Simulation summary

GeC5Si2 (space group Cm), +1% uniaxial strain along [100] by PBE => strain-induced change in total energy 1.629 meV per atom, σ (uniaxial, tension positive) 5.498 GPa
InAlO3 (space group R3c), +2% biaxial strain in the (0001) plane, other dimensions held by MACE-MPA-0 (machine-learned potential) => strain-induced change in total energy 12.19 meV per atom, half-trace of the in-plane stress tensor (compression negative) 8.924 GPa
ScAlN2 (space group No. 123), shear strain of +3% between the [100] and [001] directions by SevenNet-0 (machine-learned potential) => strain-induced change in total energy 4.293 meV per atom, shear stress component 4.541 GPa
TiSiO4 (space group Pmma), +2.25% biaxial strain in the (001) plane by PBE => strain-induced change in total energy 5.641 meV per atom, half-trace of the in-plane stress tensor (compression negative) 1.966 GPa
Sn2Ge2Se3Te (space group No. 6), +1.5% (001) biaxial strain by rev-vdW-DF2 => strain-induced change in total energy 2.401 meV per atom, half-trace of the in-plane stress tensor (compression negative) 1.026 GPa
FePdSi4 (space group No. 166), -0.75% (0001) biaxial strain by PET-OMAD-S (machine-learned potential) => strain-induced change in total energy 0.839 meV per atom, half-trace of the in-plane stress tensor (compression negative) -1.347 GPa
BaSrTi2O6 (space group P4mm), -1.5% biaxial strain in the (001) plane by CHGNet 0.3.0 (machine-learned potential) => strain-induced change in total energy 4.400 meV per atom, half-trace of the in-plane stress tensor (compression negative) -3.482 GPa
Hg6S2Se3Te (space group P3m1), +2% biaxial strain in the (0001) plane, other dimensions held by r²SCAN => strain-induced change in total energy 7.825 meV per atom, half-trace of the in-plane stress tensor (compression negative) 2.041 GPa
FePtPdNi (space group No. 47), +1.2% (010) biaxial strain by EAM (force field) => strain-induced change in total energy 1.920 meV per atom, half-trace of the in-plane stress tensor (compression negative) 1.936 GPa
In7AlN8 (space group No. 6), -0.5% (001) biaxial strain by PBE => strain-induced change in total energy 0.682 meV per atom, half-trace of the in-plane stress tensor (compression negative) -1.283 GPa
ZrMo2N3 (space group No. 182), +2.4% (11-20) biaxial strain by PET-OMat-S (machine-learned potential) => strain-induced change in total energy 19.60 meV per atom, half-trace of the in-plane stress tensor (compression negative) 11.32 GPa
4H-ZnS, -0.8% (10-10) biaxial strain by PET-OMat-S+D3(BJ) (machine-learned potential) => strain-induced change in total energy 1.086 meV per atom, half-trace of the in-plane stress tensor (compression negative) -1.106 GPa